Computed values

Calculations on a C atom (in C6H15O3Si; bonded to 3 H and C; one of 3 alike) of the adsorbed product of the step O-H* + Si(OEt)4 → O-Si(OEt)3* + EtOH on OH-terminated α-cristobalite SiO2(101) bearing 4.9 single Si–OH groups per square nanometer (coverage 0.61 per nm²) with PBEsol ΔSCF on r2SCAN+rVV10 geometries (remark: not checked against measurements; the product may have lower forms) yield a core-level C 1s binding-energy shift (relative to C bonded to 3 H and C in gaseous Si(OEt)4) of -0.14 eV.